Calculations on Sn3Cu8Mg in No. 156 with r²SCAN yield a reflectivity at 450 nm of 67 %, a reflectivity at 550 nm of 74 %, a reflectivity at 633 nm of 76 % and a reflectivity at 650 nm of 76 %.
With r²SCAN, we obtain for Sn2Au3Ag2 in No. 2 a reflectivity at 450 nm of 65 %, a reflectivity at 550 nm of 66 %, a reflectivity at 633 nm of 66 % and a reflectivity at 650 nm of 66 %.
With r²SCAN, we obtain for Sc5Ge3S in No. 193 a reflectivity at 450 nm of 44 %, a reflectivity at 550 nm of 48 %, a reflectivity at 633 nm of 48 % and a reflectivity at 650 nm of 48 %.
Calculations on Cu2Pd3Sc in No. 65 with r²SCAN yield a reflectivity at 450 nm of 48 %, a reflectivity at 550 nm of 56 %, a reflectivity at 633 nm of 58 % and a reflectivity at 650 nm of 58 %.
Calculations on In2PdMg2 in No. 141 with r²SCAN yield a reflectivity at 450 nm of 73 %, a reflectivity at 550 nm of 75 %, a reflectivity at 633 nm of 77 % and a reflectivity at 650 nm of 76 %.
Calculations on Zn2LaSb2 in No. 63 with r²SCAN yield a reflectivity at 450 nm of 57 %, a reflectivity at 550 nm of 56 %, a reflectivity at 633 nm of 58 % and a reflectivity at 650 nm of 57 %.
With r²SCAN, we obtain for Al3Cu2PdY3 in No. 189 a reflectivity at 450 nm of 47 %, a reflectivity at 550 nm of 47 %, a reflectivity at 633 nm of 50 % and a reflectivity at 650 nm of 51 %.
Calculations on Cu2Si2As3P in No. 5 with r²SCAN yield a reflectivity at 450 nm of 32 %, a reflectivity at 550 nm of 17 %, a reflectivity at 633 nm of 22 % and a reflectivity at 650 nm of 28 %.
Calculations on Zn2CuIr in No. 65 with r²SCAN yield a reflectivity at 450 nm of 48 %, a reflectivity at 550 nm of 52 %, a reflectivity at 633 nm of 56 % and a reflectivity at 650 nm of 56 %.
Calculations on Mg6ZnGa in Amm2 with r²SCAN yield a reflectivity at 450 nm of 88 %, a reflectivity at 550 nm of 87 %, a reflectivity at 633 nm of 86 % and a reflectivity at 650 nm of 86 %.
Calculations on In2ZnAg9 in No. 123 with r²SCAN yield a reflectivity at 450 nm of 73 %, a reflectivity at 550 nm of 83 %, a reflectivity at 633 nm of 87 % and a reflectivity at 650 nm of 87 %.
With r²SCAN, we obtain for NiPrGe in No. 62 a reflectivity at 450 nm of 44 %, a reflectivity at 550 nm of 42 %, a reflectivity at 633 nm of 45 % and a reflectivity at 650 nm of 45 %.
Calculations on Rh2NiMg in No. 119 with r²SCAN yield a reflectivity at 450 nm of 68 %, a reflectivity at 550 nm of 70 %, a reflectivity at 633 nm of 65 % and a reflectivity at 650 nm of 65 %.
Calculations on Rh2NiY2 in No. 71 with r²SCAN yield a reflectivity at 450 nm of 54 %, a reflectivity at 550 nm of 57 %, a reflectivity at 633 nm of 55 % and a reflectivity at 650 nm of 55 %.
With r²SCAN, we obtain for TiPd in P4/mmm a reflectivity at 450 nm of 45 %, a reflectivity at 550 nm of 51 %, a reflectivity at 633 nm of 57 % and a reflectivity at 650 nm of 59 %.
Calculations on Rh6ScSiAs3 in No. 187 with r²SCAN yield a reflectivity at 450 nm of 50 %, a reflectivity at 550 nm of 50 %, a reflectivity at 633 nm of 51 % and a reflectivity at 650 nm of 51 %.
With r²SCAN, we obtain for RuWVNb in No. 216 a reflectivity at 450 nm of 63 %, a reflectivity at 550 nm of 60 %, a reflectivity at 633 nm of 63 % and a reflectivity at 650 nm of 65 %.
Calculations on Ag3As in Pm-3m with r²SCAN yield a reflectivity at 450 nm of 42 %, a reflectivity at 550 nm of 59 %, a reflectivity at 633 nm of 56 % and a reflectivity at 650 nm of 55 %.
With r²SCAN, we obtain for W2SiP in No. 99 a reflectivity at 450 nm of 51 %, a reflectivity at 550 nm of 49 %, a reflectivity at 633 nm of 45 % and a reflectivity at 650 nm of 44 %.
Calculations on Ag7S2F2 in No. 12 with r²SCAN yield a reflectivity at 450 nm of 30 %, a reflectivity at 550 nm of 28 %, a reflectivity at 633 nm of 23 % and a reflectivity at 650 nm of 23 %.
With r²SCAN, we obtain for Cu4TiZr in No. 123 a reflectivity at 450 nm of 47 %, a reflectivity at 550 nm of 51 %, a reflectivity at 633 nm of 53 % and a reflectivity at 650 nm of 54 %.
With r²SCAN, we obtain for AlRuLa2 in No. 185 a reflectivity at 450 nm of 55 %, a reflectivity at 550 nm of 53 %, a reflectivity at 633 nm of 52 % and a reflectivity at 650 nm of 52 %.
With r²SCAN, we obtain for AlPdRuTi in No. 99 a reflectivity at 450 nm of 50 %, a reflectivity at 550 nm of 47 %, a reflectivity at 633 nm of 50 % and a reflectivity at 650 nm of 50 %.
With r²SCAN, we obtain for In2PdLa5 in No. 55 a reflectivity at 450 nm of 51 %, a reflectivity at 550 nm of 56 %, a reflectivity at 633 nm of 56 % and a reflectivity at 650 nm of 57 %.
Calculations on Mg6NiAg2 in P-62m with r²SCAN yield a reflectivity at 450 nm of 78 %, a reflectivity at 550 nm of 74 %, a reflectivity at 633 nm of 71 % and a reflectivity at 650 nm of 72 %.
With r²SCAN, we obtain for PtRhCa4 in No. 15 a reflectivity at 450 nm of 42 %, a reflectivity at 550 nm of 50 %, a reflectivity at 633 nm of 54 % and a reflectivity at 650 nm of 55 %.
Calculations on Zn4Rh5Fe in No. 123 with r²SCAN yield a reflectivity at 450 nm of 55 %, a reflectivity at 550 nm of 52 %, a reflectivity at 633 nm of 53 % and a reflectivity at 650 nm of 53 %.
Calculations on Sc4SnAsTe2 in P2/m with r²SCAN yield a reflectivity at 450 nm of 37 %, a reflectivity at 550 nm of 38 %, a reflectivity at 633 nm of 38 % and a reflectivity at 650 nm of 39 %.
With r²SCAN, we obtain for Ni6Sc2Si in No. 164 a reflectivity at 450 nm of 58 %, a reflectivity at 550 nm of 59 %, a reflectivity at 633 nm of 62 % and a reflectivity at 650 nm of 62 %.
With r²SCAN, we obtain for Ba3LaO4 in I4/mmm a reflectivity at 450 nm of 5 %, a reflectivity at 550 nm of 4 %, a reflectivity at 633 nm of 1 % and a reflectivity at 650 nm of 1 %.
Calculations on Sn7Ni2Y3 in No. 65 with r²SCAN yield a reflectivity at 450 nm of 58 %, a reflectivity at 550 nm of 56 %, a reflectivity at 633 nm of 59 % and a reflectivity at 650 nm of 60 %.
With r²SCAN, we obtain for Rh3Ho2Ge5 in No. 72 a reflectivity at 450 nm of 43 %, a reflectivity at 550 nm of 43 %, a reflectivity at 633 nm of 45 % and a reflectivity at 650 nm of 45 %.